Simulation summary

r²SCAN gives an O atom (bonded to 4 In at 2.09 to 2.26 Å) in amorphous InGaO_x (In/Ga = 3/1) (quenched sample no. 5, free of defects) (remark: such values missed their lab check; a learned potential made the glass) a NQCC C_Q for ¹⁷O of -1.75 MHz and a η (EFG) of 0.14.

RPBE//rev-vdW-DF2 gives adsorbed HCN on tetragonal WSi$_2$(112) (Si termination, Si precoverage 14.5 nm⁻²) (surface cell area 1.24 nm²) (remark: the same calculation in rev-vdW-DF2 missed its lab check on clean surfaces; an adsorbed state may be short-lived; the search may have missed a lower arrangement of the layer) an adsorption energy ΔE$_{ads}$ (exothermic negative) of -1.12 eV.

r²SCAN predicts that GaSb in F-43m (under a constant hydrostatic tension of 2 GPa, in shear on (111) along [11-2], other stresses relaxed, stress and strain counted from the hydrostatic state) has a shear stress (true) at 1.4% applied shear strain of 0.38 GPa, a shear stress (true) at 3.5% applied shear strain of 0.92 GPa, a shear stress (true) at 7% applied shear strain of 1.74 GPa, a shear stress (true) at 10.5% applied shear strain of 2.44 GPa, a shear stress (true) at 14% applied shear strain of 3.03 GPa and a shear stress (true) at 17.5% applied shear strain of 3.51 GPa.

optB88-vdW//rev-vdW-DF2 gives Ti(CH$_3$)Cl$_3$ on the Si-terminated (111) facet of TiSi$_2$ (C54 structure) after preadsorption of 8.8 CH$_3$ per nm² (surface cell area 1.36 nm²) (remark: the same calculation in rev-vdW-DF2 missed its lab check on clean surfaces; the surface itself rearranges; an adsorbed state may be short-lived; it may split as it lands; may include a further rebuilding of the surface; it binds differently on the clean surface) an adsorption energy relative to that on the clean surface (positive = destabilized) of 0.56 eV.

binary-encounter-Bethe (BEB) theory on G0W0 levels//ωB97X-D3(BJ) gives gaseous Si(nPr) (name: propylsilicon) (remark: this method missed its lab check) a peak total electron-impact ionisation cross-section of 13.2 Å².

r2SCAN+rVV10 predicts that Sb_3 cluster on the clean ZrN(100) surface (lowest-energy structure found, unreacted with the surface) (remark: this method missed its lab check; the program warned about an electronic state) has an E_(N−1) + E$_1$ − E$_N$ (adsorbed clusters and isolated adatom) of -0.15 eV.

PBEsol ΔSCF on r2SCAN+rVV10 geometries gives a Si atom (in Cl5Si2; bonded to 3 Cl and Si) of reacted Si2Cl6 (split into Cl5Si2 (on Cu) and Cl (on Cu)) on adsorbate-free Cu(100) (θ = 0.99 nm⁻²) (remark: not checked against measurements; other products may be lower) an E$_B$(Si 2p3/2) + Φ(adsorbate-free surface) − E$_B$(Si 2p3/2, Si bonded to 3 Cl and Si in Si$_2$Cl$_6$ gas) of -2.29 eV.

r2SCAN on HSE06 geometries predicts that substitutional N on the O site adjacent to substitutional Ga on the Mg site (NO–GaMg) in MgO (charge -1, spin 1/2, about C4v symmetry, nucleus: Mg with 6 O at 1.97 to 2.12 Å, 4.46 Å from the atom with the most spin) (remark: this charge is never the stable one) has an e²qQ/h for ²⁵Mg of -8.48 MHz and a local spin population from Voronoi analysis of 0.011 electrons.

r2SCAN-D4/SMD//B3LYP-D4 gives the aqueous cleavage of the Si-O bond of Si(OSiH3)2(O⁻)-OSiH3 (a cluster model of SiO2 in an alkali) by H3PO4 (3 further explicit waters, etchant at 1 mol/L, associative path) (remark: this method missed its lab check) an effective activation Gibbs energy at 25 °C (maximum rise above the lowest preceding minimum, reactants included) of 56.9 kJ mol⁻¹ and a log10(k$_{Eyring}$/s⁻¹) per bond at 25 °C with 1 mol/L etchant of 2.8.

r2SCAN+rVV10//rev-vdW-DF2 gives the reaction Ir(MeCp)(cod)* → Ir(cyclo[C(CH2)CHCHCHCH])(cod)* + H* on Ir(111) precovered with 5.6 NH per nm² (1.61 nm² cell, cod: 1,5-cyclooctadiene) (remark: the same calculation in rev-vdW-DF2 missed its lab check on clean surfaces' barriers; the layer has a lower arrangement that the search missed; the barrier may be too high, as the path starts above the reactants' lowest state; the search may have missed a lower arrangement of the layer) an activation energy from the adsorbed reactant of 1.12 eV.

HSE06-D3(BJ)//r2SCAN+rVV10 predicts that the ligand transfer F* + CCl4 → Cl* + CFCl3, which hands Cl to the added Al atom (originally bonded to 5 F) on α-AlF$_3$(01-12) with a single AlF$_3$ ad-unit (1.92 nm² surface cell) (remark: r2SCAN+rVV10 missed its lab check on barriers; a higher saddle may lie on the way; the barrier may be largely the molecule's release from another site) has an activation energy from the adsorbed state of 1.45 eV and a transition-state energy relative to the separated reactants of 0.83 eV.

r2SCAN+rVV10 predicts that HfO$_2$ in the orthorhombic Pbcn structure with 3.12% Ba and 3.12% Mo substitution on the cation sublattice (cell and ions relaxed to zero stress, single Hf$_{30}$BaMoO$_{64}$ SQS cell) (remark: not checked against measurements) has a ΔE relative to the polar Pca2_1 phase of 32.0 meV per formula unit.

r2SCAN+rVV10 predicts that (Ga, Y) co-doped layered hexagonal AlN with 8.33% Ga and 8.33% Y on the cation sites, layers held flat (cell and ions relaxed to zero stress, single Al$_{40}$Ga$_4$Y$_4$N$_{48}$ SQS cell) has an effective coordination number of Al of 4.5, a mean bond length of aluminum atoms of 1.953 Å, an effective coordination number of Ga of 4.7, a mean bond length of gallium atoms of 2.013 Å, an effective coordination number of Y of 4.8 and a mean bond length of yttrium atoms of 2.196 Å.

r²SCAN gives BP in F-43m ([100] tensile deformation with full transverse and shear relaxation) (remark: past the first instability in r2SCAN) a true tensile stress σ at ε = 30% of 70.8 GPa, a true tensile stress σ at ε = 32.5% of 72.0 GPa, a true tensile stress σ at ε = 35% of 72.5 GPa, a true tensile stress σ at ε = 37.5% of 72.0 GPa and a true tensile stress σ at ε = 40% of 70.8 GPa.

DD-PBE0 on HSE06 geometries gives substitutional Sc on the Ga site adjacent to substitutional Mn on the Ga site (ScGa–MnGa) in GaN (charge +2, spin 1, about Cs symmetry, nucleus: Ga with 4 N at 1.92 to 2.06 Å, 3.27 Å from the atom with the most spin, mean of 2 alike) (remark: the isotropic part lacks core polarization) an A$_{iso}$(⁶⁹Ga) of 25.4 MHz and a Ga-69 dipolar hyperfine constant A$_{dip}$ (A∥ = A$_{iso}$ + 2A_dip) of 1.62 MHz.

harmonic transition-state theory on rev-vdW-DF2 gives the reaction Pt(CH2CHCH2)2* → Pt(CH2CHCH2)(CH2CHCH)* + H* on Si-terminated PtSi(011) (axes b < a < c) precovered with 2.5 H per nm² (surface cell area 1.58 nm²) (remark: this method missed its lab check on clean surfaces' barriers; the barrier may be too low, as DFT didn't follow the whole path; may be too fast, as any rise to the separated fragments isn't counted) a log10(k$_1$/s⁻¹), forward step, T = 200 °C of 4.7, a log10(k$_1$/s⁻¹), forward step, T = 300 °C of 6.1, a log10(k$_1$/s⁻¹), forward step, T = 400 °C of 7.2 and a log₁₀ of the reaction probability per gas-surface collision at 300 °C, without blocking by the layer of 0.0.

r2SCAN with HSE06 band edges predicts that substitutional Si on the Zn site (SiZn) in Zn$_4$SeS$_3$ in P-43m (ordered alloy, at the chemical-potential limit that minimizes the defect formation energy, μ_Si = 0 eV and μ_Zn = -0.83 eV referenced to the elements) (remark: not converged with the cell's size; not checked against measurements) has a charge-state -2 formation energy (E$_F$ at the VB maximum) of 9.28 eV.

DD-RSH-CAM predicts that interstitial Pd (Pd$_{\mathrm{i}}$) in greenockite (CdS) has a nearest-neighbour distance d$_{NN}$ of Pd (neighbour: S), charge +2 of 2.65 Å, a nearest-neighbour distance d$_{NN}$ of Pd (neighbour: S), charge +1 of 2.40 Å and a nearest-neighbour distance d$_{NN}$ of Pd (neighbour: S), charge 0 of 2.49 Å.

TASK gives an O vacancy near the interface of nitrided SiO2 on 4H-SiC(11-20) (2.6 Å from interface 1 in a-SiO$_2$, coordinated by 2 Si) (remark: one site in one model; one charge is only metastable; a charge may be bound only by the small cell; the same calculation in HSE06 missed its lab check) a +1/0 CTL referenced to the 4H-SiC VBM of -2.02 eV.

r2SCAN+rVV10 gives the etch step (*Ge)3Ge(NH2) + HF(g) → (*Ge)2GeF(NH2) + *GeH (HF breaking the Ge-Ge back bond) on Ge(111), with one H on each top Ge atom (1.25 nm² cell) (remark: this method missed its lab check on barriers; a higher saddle may lie on the way; a lower path may exist) an activation energy from the adsorbed state of 2.32 eV, a transition-state energy relative to the separated reactants of 1.64 eV and a transition-state energy relative to the final state, E$_{TS}$ − E$_{FS}$ of 1.26 eV.

HSE06 on r2SCAN geometries predicts that rutile GeO$_2$:Ti (P42/mnm) with Ti_Ge on 6.25% of Ge sites, 2.2×10²¹ cm⁻³ (periodic neutral impurities, r2SCAN lattice of the undoped host, spin-orbit coupling neglected) (remark: not checked against measurements) has a mean energy of the third-lowest Ti d level in the conduction band (above the valence band edge) of 7.22 eV, a bottom of the third-lowest Ti d level in the conduction band (above the valence band edge) of 7.14 eV, a top of the third-lowest Ti d level in the conduction band (above the valence band edge) of 7.28 eV, a filling of the third-lowest Ti d level in the conduction band of 0.0 % and a share on Ti of the third-lowest Ti d level in the conduction band of 40 %.

r2SCAN + Kubo-Greenwood on PBEsol geometries gives disorder due to antisite defects in AlNi$_3$ in Pm-3m (LRO parameter S = 0.49 (S = 1 ordered, S = 0 random), ferromagnetic starting moments, static lattice, direction-averaged, two-current model with spin channels in parallel) (remark: not checked against measurements; spin mixing could raise it; spin-orbit coupling, which is left out, would probably raise it; any ferromagnetism of this host is weak, and may not be real; this functional tends to overestimate metals' moments) a residual (zero-temperature) resistivity of 61.1 μΩ·cm.

HISS predicts that an O dangling bond (backed by one Si) with added H near the interface of amorphous SiO2 on monolayer MoS2 (1.1 angstroms inside the SiO$_2$ (amorphous) from interface 1) (remark: one site in one model; a lower structure may be missing; the same calculation in HSE06 missed its lab check) has a H binding energy at fixed charge state q = 0 (free-atom reference, positive = bound) of 5.77 eV, a passivation energy relative to a free H atom (positive for binding), mid-gap Fermi level of monolayer MoS$_2$ of 4.62 eV and a H binding energy vs. the free atom, positive when bound, E$_F$ at the 1L-MoS$_2$ CBM of 3.55 eV.

HSE06 gives substitutional Sc on the Si site adjacent to substitutional As on the Si site (ScSi–AsSi) in 4H-SiC (4H polytype, Si(h) and Si(k) sites, q = +1, S = 1/2, symmetry ~Cs) a spin population summed over all As atoms of 0.00 electrons, a spin population summed over all C atoms of 0.87 electrons, a spin population summed over all Sc atoms of 0.10 electrons and a spin population summed over all Si atoms of 0.03 electrons.

PBEsol on HSE06 geometries gives substitutional Ti on the Hf site adjacent to substitutional In on the Hf site (TiHf–InHf) in m-HfO$_2$ (charge 0, spin 1/2, about C1 symmetry, nucleus: Ti with 7 O at 1.89 to 2.27 Å, part of the defect, 2.05 Å from the atom with the most spin) (remark: a lower, rearranged state exists) a local spin population from Voronoi analysis of -0.029 electrons.

r2SCAN+rVV10 gives one Bi atom on free-standing graphene with a four-atom hole (one C and its three neighbours) whose 6 rim atoms each carry one H (at its deepest site) a distance of the atom from the monolayer mid-plane of 2.71 Å, an atoms-in-molecules (AIM) charge on Bi of 0.32 e and a Hirshfeld spin population of Bi, N↑ − N↓ of 1.94 μ_B.

PBEsol on HSE06 geometries predicts that substitutional Y on the Hf site adjacent to substitutional F on the O site (YHf–FO) in zircon-type HfSiO$_4$ (charge +1, spin 1/2, about Cs symmetry, nucleus: Hf with 8 O at 2.04 to 2.27 Å, 2.27 Å from the atom with the most spin) has a local spin population from Voronoi analysis of -0.005 electrons.

r2SCAN+rVV10 gives one F atom on free-standing graphene with a divacancy rebuilt as three pentagons and three heptagons (remark: not checked against measurements; roughly relaxed, and needn't be a minimum or a saddle) an energy relative to the gas-phase atom at the neck of the widest pore of 3.70 eV.

r2SCAN+rVV10 on rescaled rev-vdW-DF2 geometries predicts that N out-diffusion at the Mo/Si-terminated tetragonal MoSi$_2$(110) surface (5 N adatoms per cell (9.3 nm⁻²), the most weakly bound one resurfacing from its preferred site at most 2.15 Å deep to its preferred surface site while the rest remain adsorbed) (remark: not checked against measurements; the layer reconstructs the surface, and other reconstructions may be lower; a whole plane shifted sideways, so it may depend on the slab's size) has an overall barrier height excluding zero-point energy of 2.21 eV.

HSE06 predicts that interstitial He (He$_{\mathrm{i}}$) in cubic Sc$_2$O$_3$ in Ia-3 (in the lowest-energy configuration along its migration path) (remark: not checked against measurements) has a relaxation volume of the defect with charge 0 of 2.7 Å3.

HSE06 ΔSCF on r2SCAN+rVV10 geometries predicts that a Br atom (bonded to Ta; Br-Ta 2.48 Å; one of 4 alike) of intact adsorbed TaBr5 on α-cristobalite SiO2(101) with 4.9 single silanols per nm² (coverage 0.61 per nm²) (remark: not checked against measurements) has a Br 3d5/2 CLS relative to gas-phase TaBr$_5$ (Br bonded to Ta, averaged over 5 atoms) of -1.30 eV.

LAK on r2SCAN geometries predicts that an In atom (bonded to 6 O; 3.97 Å from the defect) at an O vacancy holding one H (charge +1; as H on metal; the missing O was bonded to 2 In and 1 Ga; nearest metals In at 2.1 Å, In at 2.3 Å, Ga at 2.7 Å, Zn at 3.0 Å and Ga at 3.2 Å) in amorphous oxide with a metal composition of In:Ga:Zn = 2:1:3 (remark: such values missed their lab check, which had only other elements; a learned potential made the glass; includes a lasting rearrangement of the glass) has a quadrupole coupling constant C_Q of ¹¹⁵In of 358 MHz.